Simulation summary

formula, space group, case, functional, remark, formation enthalpy [eV atom⁻¹], measured
GaB2N3, P3m1, -, MACE-MPA-0 (machine-learned potential), -, -0.63, -
NaLiBi2O6, R3, -, DFT-PBEsol, -, -1.25, -
AgNiP, Pnma, -, DFT-PBE, -, -0.14, -
PdSeTe, P3m1, -, MACE-MPA-0 (machine-learned potential), doubtful: it includes the strain energy of another functional's geometry, -0.32, -
Al2CoPt, P4/mmm, -, DFT-PBEsol, doubtful: it includes the strain energy of another functional's geometry, -0.77, -
PtS7SeSn3, P3m1, -, r2SCAN+rVV10, -, -0.53, -
AuCu9In2, P3m1, -, AM05, doubtful: it includes the strain energy of another functional's geometry, 0.25, -
B2MgMn2, Cmmm, -, DFT-PBE, -, -0.30, -
Ga3NPAs, P3m1, -, revTPSS, doubtful: it includes the strain energy of another functional's geometry, -0.14, -
SmTe (samarium(II) telluride), P6_3/mmc, started as NiAs type, DFT (LDA), -, -1.59, -
Ge4O8SnW, P2/m, -, DFT-PBEsol, -, -1.39, -
ordered CdTe0.25Se0.25S0.5, Cm, -, DFT-r2SCAN, -, -0.70, -
ordered Zr0.75Ti0.25Se2, I-42m, -, DFT-PBEsol, -, -1.04, -
ordered GaSe0.75S0.25, P3m1, -, MACE-MPA-0+D3(BJ) (machine-learned potential), -, -0.63, -
N3TiVZr, P-3m1, P-3m1 order with 33% unlike pairs, DFT-PBE, -, -1.41, -
ordered MoS0.5SeTe0.5, P3m1, P3m1 order with 4% unlike pairs, DFT (LDA), doubtful: it includes the strain energy of another functional's geometry, -0.65, -
Al3B5N4P4, Cm, -, LAK, doubtful: it includes the strain energy of another functional's geometry, -0.36, -
S6Se2TaW3, Imm2, -, r2SCAN+rVV10, doubtful: it includes the strain energy of another functional's geometry, -0.94, -
ordered Na0.5Li0.5AuSe, P4mm, -, DFT-PBEsol, -, -0.44, -
ordered FeGe0.25Si0.75, R3, -, DFT (LDA), -, -0.59, -
GaGe2S5Sb, P3m1, -, DFT-PBEsol, doubtful: it includes the strain energy of another functional's geometry, -0.36, -
SiC (carborundum), P6_3/mmc, -, DFT-r2SCAN, doubtful, 0.50, "SiC (3C, F-43m): formation enthalpy = -62.7 kJ/mol (298 K)"
AsFe2O6Sb, R3m, -, DFT-PBE, not the ground state, -1.14, -
GeHfO6Zr, P3m1, -, DFT-PBE, -, -2.58, -